anatase TiO2 with 2 Ti replaced by W and 1 Ti vacancy per 16 f.u., lowest-energy arrangement identified, zero stress, space group C2, ideal anatase setting with a ≤ b, monodomain, clamped (constant-strain) response at 0 K / DFT (PBEsol) (remark: the same calculation in r2SCAN+rVV10 missed its lab check) / isotropic average of the static dielectric tensor 50.9 / a-axis static dielectric constant 63.8 / total (electronic + ionic) dielectric constant along b 63.8 / static relative permittivity along the c axis 24.9
amorphous In-Ga-Zn oxide (In:Ga:Zn = 2:1:3), O atom (bonded to 2 In and 1 Zn; 3.71 Å from the defect) at an O vacancy (charge +2; the missing O was bonded to 2 In and 1 Zn; nearest metals Zn at 2.3 Å, In at 2.3 Å, In at 2.8 Å, In at 3.1 Å and In at 3.2 Å) / DFT (r2SCAN) (remark: such values missed their lab check; a learned potential made the glass) / oxygen-17 quadrupolar coupling C_Q 3.93 MHz / η_Q 0.62
amorphous oxide of In and Ga in the atomic ratio 1:1, In atom (bonded to 4 O and 1 H; to 5 O without the defect; 2.01 Å from the defect) at an O vacancy holding two H (charge +2; as one H on metal and a hydroxyl; the missing O was bonded to 3 In and 1 Ga; nearest metals In at 2.0 Å, In at 2.2 Å, Ga at 2.4 Å, In at 2.8 Å and In at 3.8 Å) / LAK on r2SCAN geometries (remark: such values missed their lab check, which had only other elements; a learned potential made the glass) / ¹¹⁵In NMR quadrupolar coupling parameter C_Q 174 MHz
intermediate of the gas-phase silylation Cu(dmap)2 + SiHCl3 → Cu(SiCl3)(dmap) + Hdmap, doublet, whose only reacting bonds are the old Cu-O and the new H-O; Hdmap: 1-dimethylamino-2-propanol, dmap: 1-dimethylamino-2-propoxide / PBE0-D3(BJ)//ωB97X-D3(BJ) (remark: not checked against measurements) / H − H(separated reactants) at 298 K 4.9 kJ/mol
Si(001)/SiO2/HfO2 stack, Si atom (bonded to 1 H at 1.49 Å, 2 O at 1.63 Å and 1 Si at 2.44 Å; bonded to the added H; 0.5 Å into the amorphous SiO2 from the Si/SiO2 interface at the channel's upper face) at interstitial H (charge 0; spin moment 1 μB; 1.4 Å into the amorphous SiO2 from the Si/SiO2 interface at the channel's upper face) in a stack / PBEsol ΔSCF on HSE06 geometries (remark: atoms' shifts narrowly missed their lab check; one small model of the interface; the frozen core made Si's shifts 12% too large in test molecules; includes this model's interface dipole) / initial-state Si 2p CLS vs. the mean line of the defect-free Si interior 1.04 eV / core-hole relaxation contribution to the Si 2p photoelectron binding-energy shift, with zero at the mean line inside the defect-free silicon 0.84 eV
Ga_As near the interface of Al2O3 on GaAs(001) with As termination, 1.5 Å into the GaAs from interface 2, the lower As-terminated (001) face of GaAs against Al2O3, at a site bonded to 1 Al + 1 As + 2 Ga / DFT (r2SCAN) (remark: one site in one model; the same calculation in HSE06 missed its lab check) / E_t − E_v (-1/-2), GaAs 0.65 eV
interstitial Co in OH-containing a-SiO2 at one OH group per six Si, in charge state 0, mean value across supercells / DFT (r2SCAN) (remark: the glass is a bond-switching model) / Bader atomic charge of Co at the migration starting point 1.26 e / total spin moment at the initial state (IS) of the hop 3 Bohr magnetons / nearest-neighbor distance of Co in the initial state of migration 1.74 Å / deformation energy of the glass, initial site of the hop 6.77 eV
monoclinic (P21/c) Hf0.25Zr0.75O2 with Ca on 6.25% of the cation sites and compensating vacancies on 3.12% of the O sites, stress-free, one quasi-random Zr23Hf7Ca2O62 cell / r2SCAN+rVV10 / effective coordination number of oxygen 3.4 / mean interatomic distance from O to its bonded neighbors 2.139 Å